Relaxed structures from a DFT study of these cases:
- C on O's site with added H near the interface of amorphous Al2O3 on amorphous InGaZn4O7
- C on O's site near the interface of amorphous Al2O3 on amorphous InGaZn4O7

They can include metastable forms and reference structures, such as a clean host or a free molecule. Learned potentials proposed many of the starting structures, and made any amorphous part.

A periodic cell (Al52CGa11HIn11O154Zn44, charge +1), relaxed in r2SCAN:
274
Lattice="11 0 0 0 11 0 0 0 25.5228" pbc="T T T"
Al 3.614 1.323 0.035
O 5.51 3.849 0.145
Zn 3.578 4.343 0.054
Zn 0.543 1.302 0.16
Zn 2.392 6.855 0.185
O 8.594 7.775 0.195
Al 10.679 4.573 0.328
Zn 5.096 8.649 0.37
Ga 6.648 0.483 0.476
Zn 10.55 7.88 0.475
O 7.018 9.719 0.595
In 7.561 5.836 0.651
O 3.198 8.788 0.743
Zn 8.629 2.264 1.394
O 3.003 5.594 1.421
O 5.986 7.227 1.424
O 3.962 1.831 1.695
O 10.432 1.507 1.814
O 7.767 3.918 2.026
O 6.857 1.358 2.076
O 10.853 4.445 2.122
In 5.703 3.174 2.227
O 0.814 7.607 2.161
In 7.743 8.442 2.164
Zn 4.465 6.518 2.378
Zn 1.351 5.714 2.52
O 8.535 6.526 2.514
Zn 2.376 8.843 2.551
Zn 10.716 10.845 2.761
O 1.695 10.637 3.011
Ga 3.082 0.923 3.051
Zn 0.358 2.733 3.141
O 9.534 9.314 3.1
O 4.848 4.832 3.268
In 8.989 4.765 3.538
O 3.807 7.924 3.606
Zn 10.559 7.701 3.664
O 6.976 9.681 3.661
Zn 6.295 0.663 3.796
O 2.17 2.381 3.807
O 4.413 10.933 3.848
O 5.39 2.487 4.38
O 1.991 5.447 4.397
Zn 5.286 8.988 4.401
Ga 8.634 10.216 4.596
O 10.248 3.337 4.696
In 3.454 3.801 4.662
Zn 5.789 5.647 4.723
O 10.353 0.198 4.769
O 9.948 6.229 4.894
Zn 2.619 7.273 5.035
O 0.965 8.432 4.966
Zn 1.169 10.396 5.031
O 7.701 0.765 5.247
O 7.582 4.836 5.208
O 6.438 7.272 5.377
Zn 4.431 0.544 5.715
In 0.411 4.855 5.694
Zn 9.514 1.698 5.85
Ga 8.21 6.549 5.97
O 2.55 0.198 6.143
In 6.504 3.169 6.147
O 4.723 4.595 6.106
O 8.366 9.411 6.25
O 5.211 9.726 6.269
O 1.816 3.537 6.615
O 3.375 7.657 6.757
In 10.968 8.106 6.814
Zn 5.369 7.885 6.939
C 8.805 8.216 6.872
Zn 6.83 10.755 6.898
Zn 1.609 1.596 6.981
O 5.492 1.5 7.077
O 8.414 2.69 7.246
O 0.761 6.161 7.38
Zn 3.123 9.602 7.362
O 10.808 1.26 7.534
H 8.673 4.431 7.48
O 8.829 5.388 7.727
O 1.23 9.299 7.874
Zn 4.708 5.031 7.993
O 6.359 4.063 8.314
Zn 2.485 6.879 8.257
Ga 1.942 3.835 8.459
O 5.565 6.782 8.493
Zn 4.267 1.23 8.587
Zn 9.933 2.577 8.604
Zn 0.25 10.724 8.683
Zn 7.013 2.265 8.757
Zn 10.447 5.746 8.83
O 7.134 10.417 8.768
O 2.558 2.139 8.882
Zn 7.209 5.678 8.961
In 8.334 8.703 8.951
O 3.991 10.339 8.954
O 3.105 5.079 9.1
O 0.253 3.949 9.291
O 9.68 10.117 9.767
O 5.661 1.52 9.966
O 2.615 7.61 9.993
O 8.632 2.169 10.063
O 7.603 7.131 10.239
Zn 5.742 10.405 10.201
O 1.279 0.003 10.325
O 10.559 6.975 10.267
Zn 5.492 7.38 10.332
Ga 8.589 0.346 10.698
In 2.919 9.622 10.661
In 2.216 1.727 11.015
Ga 1.184 7.244 11.066
Zn 3.484 5.163 11.197
Zn 0.367 4.397 11.334
O 4.861 8.913 11.275
Ga 5.366 2.506 11.449
Ga 8.338 3.438 11.42
O 6.594 3.916 11.385
Zn 10.858 10.04 11.443
O 7.177 10.607 11.519
O 3.688 3.246 11.551
O 9.489 4.84 11.606
Zn 8.991 7.029 11.624
O 3.583 0.34 11.811
O 4.986 6.189 11.876
O 1.694 5.707 12.037
O 1.23 8.808 12.011
O 9.817 0.507 12.086
O 0.733 2.691 12.134
O 9.411 8.675 12.608
Zn 6.448 5.345 12.794
O 8.443 2.554 13.044
Zn 4.771 7.871 12.977
Zn 7.794 9.656 13.048
Ga 10.231 1.958 13.14
O 5.608 1.668 13.19
Al 4.128 0.517 13.448
O 8.049 6.254 13.518
Zn 9.696 5.292 13.668
Zn 0.027 8.582 13.651
O 3.021 7.508 13.837
Al 1.997 6.052 14.003
Zn 1.59 2.702 14.139
Zn 4.307 3.246 14.095
O 0.197 6.662 14.141
O 6.39 8.333 14.095
Ga 7.049 2.397 14.228
O 2.744 4.422 14.216
O 3.173 1.634 14.307
O 10.528 3.743 14.33
O 6.203 4.103 14.342
O 4.244 9.954 14.336
O 0.24 1.232 14.417
O 7.217 10.669 14.634
O 1.249 9.598 14.814
Al 7.625 7.305 14.928
Al 2.869 8.881 14.928
Al 5.809 9.754 15.261
Al 0.387 10.974 15.553
O 7.784 1.886 15.832
O 9.123 7.805 15.789
O 1.759 5.996 15.914
Al 8.136 0.18 16.018
O 4.338 5.708 15.997
Al 0.122 6.732 15.987
O 9.721 10.416 15.954
O 4.608 3.246 16.15
Al 10.744 3.781 16.072
Al 2.932 4.466 16.126
Al 5.894 4.795 16.06
O 1.48 3.257 16.23
O 6.854 6.381 16.194
O 10.077 5.413 16.537
O 5.326 0.154 16.559
O 3.196 8.383 16.578
O 6.398 8.9 16.702
O 7.375 4.163 16.995
Al 9.748 8.957 16.965
O 0.919 0.518 17.054
Al 4.843 1.782 17.113
O 0.345 8.182 17.05
O 9.851 2.873 17.223
Al 3.546 6.501 17.419
Al 1.617 1.994 17.503
Al 8.546 5.369 17.522
Al 7.956 2.553 17.558
Al 6.44 7.46 17.791
Al 1.929 8.638 17.82
O 7.737 10.994 17.75
O 3.284 1.538 17.932
O 3.051 4.741 17.905
Al 6.077 10.242 17.988
O 6.166 2.33 18.22
O 5.058 6.525 18.425
O 7.804 6.61 18.554
O 2.442 7.193 18.625
O 9.485 9.413 18.662
O 2.221 10.024 18.829
O 1.099 2.934 18.902
O 8.802 1.897 19.092
Al 10.212 3.072 19.086
O 9.173 4.567 19.073
O 5.965 8.807 19.072
Al 8.942 0.13 19.243
Al 3.321 0.339 19.242
O 5.082 0.129 19.327
Al 2.501 4.174 19.455
Al 5.734 3.099 19.727
O 3.932 3.111 20.093
O 6.464 4.689 20.056
O 1.142 5.28 20.059
Al 8.194 5.61 20.144
Al 5.203 5.929 20.088
O 0.731 8.395 20.14
Al 10.003 8.484 20.058
O 10.672 0.238 20.257
Al 2.027 6.948 20.328
Al 1.18 10.13 20.413
O 9.352 6.969 20.467
O 3.576 5.583 20.636
Al 5.033 8.642 20.57
O 7.747 10.801 20.552
O 2.438 0.415 20.784
Al 6.099 0.346 20.866
O 10.543 3.026 20.93
O 3.301 8.335 20.97
O 5.89 2.07 21.152
O 5.852 7.161 21.2
Al 0.578 4.356 21.42
O 9.504 9.169 21.634
Al 10.741 1.423 21.658
O 5.289 9.983 21.659
Al 4.235 2.633 21.843
O 8.362 5.538 22.021
O 2.191 3.754 22.06
O 1.825 6.62 22.134
Al 9.017 7.29 22.185
Al 8.402 10.477 22.219
O 0.945 10.051 22.361
O 9.229 1.125 22.505
Al 3.287 5.337 22.508
Al 2.344 0.307 22.576
Al 2.959 8.076 22.732
O 3.948 1.147 22.772
O 4.709 4.084 22.809
O 1.057 1.602 22.937
O 6.83 0.321 22.985
O 10.79 4.805 22.962
O 7.635 7.918 23.031
Al 5.967 7.225 23.095
O 4.196 6.841 23.174
Al 8.954 4.574 23.333
O 10.419 7.484 23.277
O 7.552 3.375 23.393
Al 10.61 9.298 23.383
Al 5.066 10.557 23.381
Al 7.897 1.656 23.532
O 3.252 9.84 23.485
Al 0.79 6.352 23.642
Al 1.636 3.248 23.774
O 8.965 9.949 23.887
Al 6.039 4.209 23.988
O 2.292 5.098 24.105
O 5.76 8.876 24.093
O 6.512 5.877 24.224
O 1.903 7.874 24.191
Al 7.721 8.883 24.57
O 3.002 2.714 24.766
Al 2.107 9.554 25.004
O 5.042 0.392 25.077
O 0.381 3.144 25.098
O 9.075 4.749 25.11
O 0.286 9.534 25.104
O 8.031 1.45 25.254
O 0.37 6.138 25.438
O 2.174 0.294 25.519

A periodic cell (Al52CGa11HIn11O154Zn44, charge +1), relaxed in r2SCAN:
274
Lattice="11 0 0 0 11 0 0 0 25.5228" pbc="T T T"
Al 3.642 1.354 0.028
Zn 3.594 4.397 0.025
O 8.559 7.744 0.148
Zn 0.57 1.319 0.154
O 5.553 3.902 0.158
Al 10.698 4.567 0.353
Zn 2.237 6.966 0.387
Zn 10.512 7.894 0.361
Zn 5.093 8.636 0.375
Ga 6.659 0.502 0.514
In 7.574 5.811 0.642
O 7.01 9.731 0.574
O 3.223 8.845 0.79
Zn 8.646 2.319 1.394
O 3.018 5.59 1.422
O 6.038 7.196 1.417
O 4.004 1.884 1.684
O 10.447 1.563 1.795
O 0.93 7.565 2.03
O 6.906 1.369 2.123
O 7.806 3.992 2.063
O 10.888 4.46 2.149
In 7.753 8.459 2.104
In 5.757 3.2 2.248
Zn 4.483 6.511 2.343
O 8.716 6.614 2.549
Zn 1.412 5.665 2.602
Zn 2.37 8.869 2.635
Zn 10.725 10.875 2.684
O 9.577 9.35 2.881
Ga 3.099 0.963 3.012
O 1.708 10.708 2.961
Zn 0.354 2.741 3.157
O 4.895 4.857 3.288
Zn 10.477 7.625 3.359
In 9.013 4.835 3.628
O 3.87 7.917 3.583
O 7.004 9.633 3.645
O 4.438 0.027 3.847
O 2.197 2.415 3.805
Zn 6.364 0.656 3.874
O 5.571 2.539 4.417
O 2.091 5.425 4.446
Zn 5.296 9.002 4.42
In 3.525 3.789 4.649
Ga 8.708 10.018 4.563
O 10.328 0.155 4.714
O 10.214 3.309 4.716
O 1.131 8.461 4.667
Zn 5.738 5.762 4.763
O 10.244 6.257 4.858
Zn 2.734 7.266 5.038
Zn 1.143 10.415 4.978
O 7.586 5.079 5.214
O 7.75 0.446 5.399
O 6.239 7.418 5.521
O 8.999 8.549 5.644
Zn 4.331 0.551 5.728
In 0.475 4.767 5.702
Zn 9.457 1.586 5.861
Ga 7.982 6.917 5.945
O 4.716 4.652 6.114
O 2.462 0.203 6.165
In 6.521 3.333 6.216
O 5.123 9.8 6.204
In 10.939 7.916 6.286
O 1.844 3.491 6.656
O 3.276 7.726 6.827
Zn 6.675 10.832 6.922
Zn 1.508 1.57 7.028
O 5.436 1.527 7.085
O 8.253 2.54 7.22
Zn 5.273 8.165 7.233
O 0.694 6.136 7.385
Zn 2.775 9.595 7.395
O 10.691 1.32 7.539
O 0.801 9.293 7.537
H 9.711 7.233 7.697
C 8.687 6.827 7.763
Zn 4.644 5.131 7.982
Zn 2.369 6.844 8.262
O 6.231 4.059 8.37
O 8.785 5.556 8.387
Zn 9.78 2.733 8.506
Ga 1.941 3.788 8.497
O 6.677 9.789 8.528
Zn 4.205 1.159 8.564
O 5.481 6.804 8.587
Zn 0.003 10.667 8.588
Zn 6.912 2.285 8.755
O 2.512 2.078 8.893
O 3.794 10.291 8.914
Zn 10.601 5.733 9.034
O 3.049 5.078 9.132
In 8.16 8.499 9.114
O 0.257 3.882 9.343
Zn 7.038 5.544 9.302
O 9.439 10.111 9.691
O 5.633 1.404 9.957
O 8.561 2.179 10.048
O 2.467 7.646 9.969
Zn 5.666 10.305 10.169
O 1.121 10.917 10.21
Zn 5.331 7.354 10.417
O 10.519 6.996 10.45
O 7.381 7.059 10.566
In 2.814 9.62 10.685
Ga 8.576 0.404 10.766
In 2.064 1.655 10.963
Zn 3.434 5.078 11.234
Ga 1.165 7.245 11.184
O 4.743 8.925 11.326
Ga 5.305 2.458 11.411
Ga 8.292 3.423 11.433
O 6.537 3.899 11.356
Zn 0.34 4.371 11.4
Zn 10.737 9.937 11.375
O 7.156 10.528 11.421
O 3.62 3.165 11.492
O 9.464 4.786 11.675
Zn 8.932 7.007 11.737
O 3.42 0.326 11.84
O 4.873 6.147 11.963
O 9.848 0.511 12.067
O 1.677 5.681 12.085
O 1.195 8.843 12.072
O 0.716 2.665 12.181
O 9.383 8.72 12.63
Zn 6.411 5.344 12.796
O 8.379 2.468 13.019
Zn 4.72 7.86 13.028
Zn 7.711 9.636 13.028
O 5.554 1.628 13.152
Ga 10.196 1.954 13.178
Al 4.059 0.499 13.446
O 8.015 6.241 13.559
Zn 9.662 5.276 13.717
Zn 10.986 8.606 13.699
O 2.969 7.503 13.864
Al 1.971 6.031 14.029
Zn 4.29 3.228 14.12
O 6.368 8.342 14.094
Ga 6.998 2.344 14.223
Zn 1.586 2.656 14.155
O 2.717 4.393 14.229
O 0.161 6.659 14.151
O 10.458 3.698 14.348
O 6.179 4.069 14.334
O 4.211 9.942 14.346
O 0.214 1.211 14.438
O 3.174 1.613 14.378
O 7.18 10.692 14.614
O 1.222 9.596 14.866
Al 7.591 7.309 14.954
Al 2.836 8.875 14.956
Al 5.783 9.767 15.269
Al 0.357 10.971 15.592
O 7.765 1.879 15.829
O 9.103 7.786 15.805
O 1.722 5.971 15.919
Al 8.11 0.17 16.016
O 4.305 5.692 15.994
Al 0.093 6.722 15.999
O 9.689 10.395 15.956
Al 10.72 3.756 16.084
Al 2.903 4.455 16.14
Al 5.871 4.781 16.065
O 1.455 3.239 16.241
O 4.603 3.241 16.167
O 6.793 6.383 16.191
O 10.059 5.392 16.54
O 5.314 0.145 16.567
O 3.179 8.365 16.596
O 6.423 8.907 16.692
O 7.366 4.162 16.999
Al 9.725 8.943 16.982
O 0.863 0.526 17.098
Al 4.828 1.776 17.124
O 0.322 8.164 17.072
O 9.826 2.862 17.243
Al 3.54 6.489 17.43
Al 1.599 1.99 17.53
Al 8.551 5.343 17.548
Al 7.938 2.539 17.563
O 7.729 0.009 17.756
Al 6.431 7.451 17.784
Al 1.911 8.621 17.846
O 3.269 1.527 17.935
O 3.033 4.733 17.913
Al 6.078 10.242 17.996
O 6.156 2.325 18.222
O 5.057 6.506 18.42
O 7.803 6.606 18.544
O 2.442 7.18 18.641
O 9.472 9.421 18.671
O 2.225 10.021 18.83
O 1.086 2.94 18.92
O 8.778 1.903 19.116
Al 10.197 3.066 19.109
O 9.177 4.572 19.097
O 5.943 8.798 19.059
Al 3.326 0.334 19.248
O 5.087 0.129 19.333
Al 8.941 0.137 19.254
Al 2.502 4.18 19.478
Al 5.741 3.096 19.734
O 3.941 3.11 20.091
O 6.471 4.688 20.062
O 1.138 5.287 20.077
Al 5.203 5.922 20.086
O 0.733 8.401 20.129
Al 10.006 8.498 20.064
Al 8.191 5.621 20.159
O 10.676 0.246 20.258
Al 2.03 6.952 20.345
Al 1.187 10.136 20.417
O 9.334 6.992 20.468
O 3.576 5.58 20.635
Al 5.03 8.642 20.573
O 7.749 10.788 20.56
O 2.446 0.422 20.786
Al 6.104 0.345 20.877
O 10.535 3.02 20.947
O 3.303 8.337 20.984
O 5.895 2.067 21.158
O 5.859 7.158 21.182
Al 0.579 4.346 21.427
O 9.539 9.186 21.648
Al 10.747 1.418 21.672
O 5.295 9.979 21.665
Al 4.234 2.634 21.846
O 2.205 3.742 22.042
O 8.386 5.543 22.032
O 1.837 6.638 22.146
Al 9.036 7.29 22.197
Al 8.404 10.469 22.229
O 0.962 10.058 22.351
O 9.236 1.115 22.518
Al 3.297 5.336 22.51
Al 2.355 0.31 22.582
O 3.959 1.144 22.775
O 4.722 4.085 22.807
Al 2.975 8.069 22.76
O 1.068 1.604 22.946
O 6.839 0.315 22.993
O 10.802 4.802 22.965
O 7.634 7.953 22.985
Al 5.98 7.221 23.076
O 4.218 6.829 23.16
Al 8.973 4.566 23.34
O 10.442 7.491 23.288
O 7.566 3.372 23.385
Al 10.624 9.314 23.365
Al 5.074 10.56 23.391
Al 7.904 1.652 23.545
O 3.264 9.841 23.495
Al 0.83 6.345 23.661
Al 1.658 3.263 23.776
O 8.971 9.944 23.898
Al 6.058 4.218 23.979
O 2.288 5.085 24.084
O 5.762 8.863 24.095
O 6.552 5.881 24.19
O 1.943 7.861 24.239
Al 7.699 8.889 24.545
O 3.044 2.742 24.751
Al 2.137 9.568 25.022
O 5.067 0.412 25.084
O 0.412 3.156 25.106
O 9.086 4.709 25.128
O 0.308 9.554 25.083
O 8.027 1.475 25.272
O 0.34 6.131 25.419
O 2.201 0.322 25.506

A periodic cell (Al52CGa11HIn11O154Zn44, charge +2, net moment 1 μB), relaxed in r2SCAN:
274
Lattice="11 0 0 0 11 0 0 0 25.5228" pbc="T T T"
O 2.193 0.311 0.01
Al 3.629 1.349 0.029
Zn 3.581 4.384 0.027
Zn 0.56 1.313 0.157
O 5.529 3.889 0.158
O 8.562 7.752 0.167
Al 10.686 4.57 0.344
Zn 2.273 6.936 0.337
Zn 10.52 7.895 0.392
Zn 5.095 8.632 0.373
Ga 6.65 0.496 0.501
In 7.562 5.821 0.639
O 7.004 9.726 0.588
O 3.216 8.821 0.775
Zn 8.637 2.306 1.379
O 3.006 5.585 1.431
O 6.02 7.198 1.433
O 3.977 1.883 1.689
O 10.437 1.551 1.811
O 7.77 3.97 2.034
O 6.889 1.365 2.114
O 10.858 4.458 2.146
O 0.892 7.584 2.073
In 7.748 8.456 2.121
In 5.722 3.181 2.244
Zn 4.474 6.498 2.357
Zn 1.376 5.687 2.565
O 8.681 6.601 2.562
Zn 2.381 8.86 2.595
Zn 10.712 10.873 2.719
Ga 3.086 0.94 3.011
O 9.56 9.346 2.95
O 1.697 10.672 2.99
Zn 0.35 2.744 3.156
O 4.87 4.834 3.308
Zn 10.495 7.651 3.46
In 8.986 4.792 3.574
O 3.827 7.897 3.603
O 6.997 9.611 3.684
Zn 6.371 0.602 3.829
O 2.178 2.391 3.819
O 4.437 10.969 3.795
O 5.482 2.461 4.447
O 1.996 5.447 4.44
Zn 5.256 8.997 4.415
In 3.458 3.819 4.642
Ga 8.708 10.016 4.611
O 10.214 3.335 4.715
O 10.342 0.153 4.76
Zn 5.724 5.758 4.78
O 1.019 8.421 4.793
O 10.018 6.298 4.946
Zn 1.167 10.387 4.994
Zn 2.664 7.28 5.06
O 7.549 4.982 5.166
O 7.74 0.459 5.399
O 6.337 7.398 5.492
Zn 4.396 0.644 5.648
In 0.391 4.843 5.711
Ga 8.115 6.834 5.803
O 8.959 8.619 5.804
Zn 9.468 1.593 5.865
O 2.519 0.251 6.122
O 4.691 4.628 6.106
In 6.516 3.302 6.178
O 5.057 9.809 6.208
In 10.86 8.028 6.497
O 1.799 3.565 6.647
O 3.358 7.704 6.811
Zn 1.529 1.632 6.903
Zn 6.674 10.783 6.897
O 5.495 1.511 7.115
O 8.283 2.551 7.22
Zn 5.423 8.132 7.196
Zn 2.978 9.626 7.296
O 0.674 6.225 7.386
O 10.751 1.372 7.531
O 0.966 9.325 7.633
C 8.674 6.626 7.666
Zn 4.625 5.107 7.961
H 9.097 7.542 8.18
O 6.261 4.084 8.337
O 8.882 5.487 8.339
Zn 2.403 6.916 8.252
O 6.663 9.607 8.435
Zn 9.812 2.775 8.482
Ga 1.936 3.809 8.489
Zn 4.22 1.233 8.55
O 5.469 6.775 8.592
Zn 0.155 10.757 8.583
Zn 6.947 2.316 8.73
O 2.537 2.12 8.895
O 3.834 10.356 8.931
Zn 10.679 5.804 9.049
O 3.037 5.109 9.122
Zn 7.029 5.612 9.213
O 0.261 3.934 9.345
In 8.078 8.798 9.668
O 9.547 10.266 9.658
O 5.711 1.41 9.967
O 2.546 7.654 9.998
O 8.604 2.249 10.068
Zn 5.596 10.339 10.07
O 1.156 10.989 10.272
O 10.541 7.092 10.411
Zn 5.191 7.347 10.368
O 7.458 7.032 10.534
In 2.826 9.658 10.683
Ga 8.642 0.511 10.771
In 2.131 1.712 10.984
Zn 3.432 5.103 11.22
Ga 1.191 7.281 11.177
O 7.313 10.296 11.184
O 6.551 3.947 11.344
O 4.783 8.952 11.305
Ga 5.35 2.484 11.408
Ga 8.309 3.508 11.438
Zn 0.366 4.379 11.409
Zn 10.794 10.03 11.423
O 3.668 3.199 11.494
O 9.502 4.853 11.687
O 3.494 0.353 11.81
Zn 8.998 6.921 11.773
O 4.876 6.177 11.947
O 1.679 5.707 12.071
O 1.219 8.875 12.068
O 9.773 0.493 12.183
O 0.707 2.665 12.169
O 9.394 8.704 12.568
Zn 6.396 5.372 12.803
O 8.392 2.532 13.006
Zn 4.729 7.89 13.022
Zn 7.753 9.643 13.026
O 5.626 1.603 13.112
Ga 10.201 1.996 13.216
Al 4.113 0.508 13.426
O 8.016 6.239 13.57
Zn 10.984 8.607 13.688
Zn 9.659 5.283 13.789
O 2.977 7.513 13.853
Al 1.977 6.044 14.034
Zn 4.299 3.263 14.117
O 0.163 6.67 14.145
O 6.386 8.355 14.071
Ga 7.012 2.374 14.218
Zn 1.61 2.648 14.174
O 2.709 4.399 14.219
O 3.223 1.637 14.33
O 6.167 4.082 14.322
O 4.226 9.947 14.327
O 0.254 1.208 14.422
O 10.463 3.692 14.361
O 7.195 10.697 14.577
O 1.222 9.597 14.848
Al 7.586 7.321 14.962
Al 2.841 8.884 14.95
Al 5.795 9.775 15.261
Al 0.361 10.969 15.586
O 7.778 1.885 15.81
O 9.111 7.793 15.789
O 1.716 5.971 15.912
O 9.69 10.397 15.934
Al 8.113 0.175 16.001
O 4.297 5.696 15.989
Al 0.095 6.735 16.001
Al 10.737 3.76 16.099
Al 2.903 4.459 16.144
Al 5.867 4.79 16.073
O 1.468 3.233 16.239
O 4.607 3.248 16.164
O 6.774 6.393 16.181
O 5.334 0.153 16.547
O 10.06 5.397 16.526
O 3.181 8.376 16.588
O 6.451 8.916 16.677
O 7.375 4.166 16.981
Al 9.724 8.951 16.977
O 0.864 0.525 17.09
Al 4.834 1.78 17.121
O 0.324 8.177 17.064
O 9.829 2.866 17.243
Al 3.544 6.49 17.437
Al 1.603 1.984 17.537
Al 7.942 2.539 17.56
Al 8.56 5.337 17.553
O 7.737 0.025 17.741
Al 6.433 7.456 17.782
Al 1.914 8.63 17.844
O 3.275 1.522 17.926
O 3.031 4.736 17.914
Al 6.089 10.251 17.991
O 6.16 2.334 18.214
O 5.062 6.505 18.416
O 7.809 6.608 18.53
O 2.441 7.185 18.634
O 9.467 9.425 18.664
O 2.228 10.028 18.828
O 1.087 2.941 18.917
O 5.936 8.801 19.042
O 8.778 1.908 19.115
Al 10.2 3.066 19.115
O 9.18 4.574 19.097
O 5.096 0.137 19.323
Al 8.946 0.143 19.255
Al 3.332 0.336 19.25
Al 2.504 4.184 19.483
Al 5.743 3.098 19.732
O 3.94 3.108 20.089
O 6.471 4.691 20.056
O 1.133 5.289 20.071
Al 5.201 5.923 20.087
O 0.728 8.404 20.119
Al 10 8.501 20.061
Al 8.188 5.621 20.158
O 10.673 0.249 20.254
Al 2.022 6.954 20.34
Al 1.184 10.138 20.414
O 9.327 6.995 20.465
O 3.573 5.578 20.63
Al 5.026 8.643 20.565
O 7.748 10.787 20.553
O 2.444 0.424 20.783
Al 6.106 0.347 20.88
O 10.536 3.023 20.948
O 3.298 8.337 20.976
O 5.897 2.071 21.156
O 5.857 7.162 21.179
Al 0.574 4.355 21.427
O 9.532 9.184 21.646
Al 10.743 1.42 21.672
O 5.287 9.98 21.657
Al 4.237 2.634 21.845
O 2.196 3.749 22.044
O 8.38 5.542 22.029
O 1.83 6.635 22.142
Al 9.029 7.292 22.194
Al 8.401 10.47 22.226
O 0.957 10.058 22.349
O 9.229 1.117 22.514
Al 3.29 5.337 22.509
Al 2.351 0.311 22.577
Al 2.967 8.072 22.75
O 3.957 1.144 22.772
O 4.715 4.087 22.807
O 1.063 1.603 22.947
O 6.831 0.317 22.983
O 10.797 4.802 22.971
O 7.631 7.943 22.997
Al 5.973 7.224 23.078
O 4.21 6.834 23.157
Al 8.964 4.568 23.339
O 10.433 7.489 23.288
O 7.557 3.375 23.391
Al 10.617 9.312 23.368
Al 5.066 10.561 23.385
Al 7.895 1.654 23.536
O 3.256 9.844 23.493
Al 0.817 6.349 23.658
Al 1.644 3.26 23.773
O 8.965 9.946 23.897
Al 6.046 4.216 23.985
O 2.285 5.09 24.091
O 5.76 8.869 24.095
O 6.534 5.882 24.201
O 1.93 7.865 24.227
Al 7.7 8.887 24.552
O 3.024 2.733 24.751
Al 2.127 9.565 25.016
O 5.056 0.41 25.083
O 0.399 3.152 25.11
O 9.078 4.724 25.125
O 0.3 9.552 25.087
O 8.02 1.465 25.264
O 0.349 6.135 25.432
